Computed values

ReSTe [P-1, no. 2] / PET-MAD-S 1.6+D3(BJ) (machine-learned potential) (remark: without LO-TO splitting) / highest phonon wavenumber at q = 0 (without LO–TO splitting): 388 cm⁻¹
BaZnIn4 [Cmcm, no. 63] / GGA-PBEsol (remark: without LO-TO splitting) / highest phonon wavenumber at q = 0 (without LO–TO splitting): 162 cm⁻¹
IrSiTe [P21/c, no. 14] / PET-OMat-S (machine-learned potential) (remark: without LO-TO splitting) / highest phonon wavenumber at q = 0 (without LO–TO splitting): 471 cm⁻¹
BaCuSe2 [P4/nmm, no. 129] / MACE-MPA-0 (machine-learned potential) (remark: without LO-TO splitting) / highest phonon wavenumber at q = 0 (without LO–TO splitting): 195 cm⁻¹
Hf4NbN5 [I4/m] / GGA-PBEsol (remark: without LO-TO splitting) / highest phonon wavenumber at q = 0 (without LO–TO splitting): 568 cm⁻¹
TiNb4C4 [I4/m, no. 87] / MACE-MPA-0 (machine-learned potential) (remark: without LO-TO splitting) / highest phonon wavenumber at q = 0 (without LO–TO splitting): 708 cm⁻¹
Ca2Y2Au3 [R-3m, no. 166] / PET-MAD-S 1.6 (machine-learned potential) (remark: without LO-TO splitting) / highest phonon wavenumber at q = 0 (without LO–TO splitting): 207 cm⁻¹
Ag2HgSiSeTe3 [Cm, no. 8] / PET-OMat-S (machine-learned potential) (remark: without LO-TO splitting) / highest phonon wavenumber at q = 0 (without LO–TO splitting): 373 cm⁻¹
Hf5In [P-62m] / MACE-MPA-0 (machine-learned potential) (remark: without LO-TO splitting) / highest phonon wavenumber at q = 0 (without LO–TO splitting): 137 cm⁻¹
FePt4Ni7 [P-1] / EAM (force field) (remark: without LO-TO splitting) / highest phonon wavenumber at q = 0 (without LO–TO splitting): 282 cm⁻¹
InGa2AsSb2 [Cm, no. 8] / GGA-PBEsol (remark: without LO-TO splitting) / highest phonon wavenumber at q = 0 (without LO–TO splitting): 249 cm⁻¹
PtCu4 [I4/m, no. 87] / MEAM (force field) (remark: without LO-TO splitting) / highest phonon wavenumber at q = 0 (without LO–TO splitting): 199 cm⁻¹
SrSiO3 [Pna21, no. 33] / rigid-ion Morse (force field) (remark: without LO-TO splitting) / highest phonon wavenumber at q = 0 (without LO–TO splitting): 992 cm⁻¹
Ti3WRu2 [P4/mmm, no. 123] / PET-OMAD-S (machine-learned potential) (remark: without LO-TO splitting) / highest phonon wavenumber at q = 0 (without LO–TO splitting): 352 cm⁻¹
IrPdGe2 [Pmn21, no. 31] / SevenNet-l3i5 (machine-learned potential) (remark: without LO-TO splitting) / highest phonon wavenumber at q = 0 (without LO–TO splitting): 220 cm⁻¹
GaAl3As2Sb2 [P3m1, no. 156] / PET-OMAD-S (machine-learned potential) (remark: without LO-TO splitting) / highest phonon wavenumber at q = 0 (without LO–TO splitting): 348 cm⁻¹